{"compound": "tetragonal K₂GaCl₄F", "space_group": "P4/mmm, No. 123", "method": "HSE06", "theoretical electronic band gap [eV]": 4.8}
{"compound": "orthorhombic gadolinium cuprate (Gd₂CuO₄)", "space_group": "Cmce, No. 64", "method": "r²SCAN", "Bader volume averaged over Gd sites [Å³]": 14.1, "Bader volume averaged over Cu sites [Å³]": 11.8, "Bader volume averaged over O sites [Å³]": 12.6}
{"compound": "hexagonal Ba₂Pt₇Al₁₂", "space_group": "P6̄, No. 174", "method": "r²SCAN", "resistivity × MFP, worst axis [×10⁻¹⁶ Ω m²]": 45.9}
{"compound": "MgCN2", "space_group": "I-42d", "method": "r²SCAN", "m* of holes parallel to the (001) plane [m_e]": 6.9, "m_h* along c [m_e]": 2.2}
{"compound": "Ca2AgSn2", "space_group": "P4/mbm", "method": "r²SCAN", "average Bader charge of Ca [e]": 1.36, "average Bader charge of Ag [e]": -0.54, "average Bader charge of Sn [e]": -1.09}
{"compound": "monoclinic Mg₇Ga₅", "space_group": "C2/m, No. 12", "method": "r²SCAN", "Bader volume averaged over Mg sites [Å³]": 10.2, "Bader volume averaged over Ga sites [Å³]": 32.8}
{"compound": "trigonal Ba₃U₂SnS₉", "space_group": "P3̄m1, No. 164", "method": "r2SCAN+rVV10", "occupied Sn 5s band centre relative to the VBM [eV]": -7.26, "Sn 5p PDOS per atom integrated over occupied states": 1.9, "S 3p PDOS per atom integrated over occupied states": 4.7, "occupied S 3p band centre relative to the VBM [eV]": -3.15}
{"compound": "tetragonal La₂In₃", "space_group": "P4/mbm, No. 127", "method": "r²SCAN", "unscreened Drude plasma energy [eV]": 2.74, "lowest volume plasmon energy E_p [eV]": 11.54, "plasmonic quality factor −ε_1/ε_2 at 633 nm": 0.19, "opaque-surface solar absorptance α_sol [%]": 42, "visible transmittance T_vis at a film thickness of 10 nm [%]": 24, "width of the hyperbolic region [eV]": 0.00}
{"compound": "monoclinic AgCu₂Se₃", "space_group": "Cc, No. 9", "method": "r²SCAN", "average Bader charge of Ag [e]": 0.37, "average Bader charge of Cu [e]": 0.50, "average Bader charge of Se [e]": -0.46}
{"compound": "monoclinic Rb₃Ag₂UCl₉", "space_group": "C2/m, No. 12", "method": "r2SCAN+U", "net spin moment [Bohr magnetons per atom]": 0.1}
{"compound": "Ti3RhIr2", "space_group": "Cmmm", "method": "r²SCAN", "average Bader charge of Ti [e]": 1.51, "average Bader charge of Rh [e]": -1.27, "average Bader charge of Ir [e]": -1.63}
{"compound": "monoclinic BaSr₂PtO₆", "space_group": "P2₁/c, No. 14", "method": "r²SCAN", "bulk modulus B_0 [GPa]": 94}
{"compound": "monoclinic Ti₃CTe₃", "space_group": "P2₁/m, No. 11", "method": "r2SCAN+rVV10", "imaginary part of the interband dielectric function at 0.5 eV": 29, "imaginary part of the interband dielectric function at 0.75 eV": 18, "imaginary part of the interband dielectric function at 1 eV": 15, "imaginary part of the interband dielectric function at 1.25 eV": 21, "imaginary part of the interband dielectric function at 1.5 eV": 18, "imaginary part of the interband dielectric function at 2 eV": 14}
{"compound": "monoclinic RbSn₄S₈", "space_group": "C2/m, No. 12", "method": "r2SCAN+rVV10", "average volume per atom [Å³ per atom]": 30}
{"compound": "tetragonal Rb₂PbI₂Br₂", "space_group": "I4/mmm, No. 139", "method": "r2SCAN+rVV10", "average volume per atom [Å³ per atom]": 44}
{"compound": "Sc5NCl8", "space_group": "C2/m", "method": "r²SCAN", "spin polarisation of the current [%]": 23}